formula, case, theory, remark, result
O substituting for one Ta atom at a depth of 1.3 Å in Al-terminated Al3Ta(110), O relaxes off the site, BEEF-vdW on rescaled rev-vdW-DF2 geometries, "the same calculation in rev-vdW-DF2 missed its lab check on pure metals; metastable, as the impurity lies lower away from the site", "substitutional formation energy E_f (μ_O from gaseous H2O minus H2, μ_Ta from bulk solid Ta) 0.64 eV; segregation energy relative to the equivalent site 4.0 Å below the surface (negative if this site is favored) -0.31 eV"
Ir substituting for Zr in amorphous Ni50Zr50, mean over sites, DFT-r2SCAN, not checked against measurements; a learned potential made the glass; only 2 sites gave a value, E_f of the substitutional defect relative to bulk Ir and bulk Zr -0.87 eV
Si-terminated tetragonal WSi2(112) with F substituted for one first-layer Si atom, F relaxes off the site, rev-vdW-DF2, this method missed its lab check on pure metals, "F-for-Si substitutional energy with μ(F) = E(HF, gas) − ½E(H2, gas) and μ(Si) = E(solid Si) per atom -0.21 eV; segregation energy relative to the equivalent site 4.4 Å below the surface (negative if this site is favored) -3.54 eV"
P_Mo in Mo(110) (site depth 2.1 Å), -, r2SCAN+rVV10 on rescaled rev-vdW-DF2 geometries, the same calculation in rev-vdW-DF2 missed its lab check on pure metals, "P-on-Mo defect formation energy E_f (chemical potentials: gas-phase PH3 − 3/2 H2 for P, elemental solid for Mo) 0.09 eV; segregation energy relative to the equivalent site 4.4 Å below the surface (negative if this site is favored) 0.10 eV"